Compound & Space group & Case & Functional & Result \\
\hline
Nb2W3Mo4 & P-3m1 & - & r2SCAN & E$_{f}$ -0.1 eV/atom \\
W$_{26}$S$_{53}$ & Cm & - & r2SCAN+D4 & volume per atom 19 A^3/atom \\
Cm2CoB3 & P6/mmm & - & r2SCAN & bulk modulus B 126 GPa \\
cristobalite-type boron orthophosphate & I-4 & - & r2SCAN & modulus of elasticity in shear 66 GPa; elastic modulus 148 GPa \\
Al(AsF$_{6}$)F$_{2}$ & C2/m & temperature: 600, phases: crystal & r2SCAN & V$_{cryst}$ (AIMD, 600 K) 12.60 A^3/atom \\
NbFe2AlC2 & P63/mmc & - & PBEsol & theoretical density 6.61 g/cm³; ΔE vs. competing phases 67 meV/atom; DOS(E$_{F}$) 0.60 per eV per atom \\
AlTiSe3 & Pm & - & r2SCAN+rVV10 & calculated band gap E$_{g}$ 0.1 eV \\
LaYB8 & P42/mnm & - & r2SCAN & theoretical density 4.88 g/cm³; ΔE vs. competing phases 10 meV/atom; cohesive energy 6.39 eV/atom; DOS(E$_{F}$) 0.10 per eV per atom \\